Simulation summary

When CaSn2 (space group Fd-3m, No. 227) is calculated with AM05, the atomic volume is 28.5 Å^3/atom.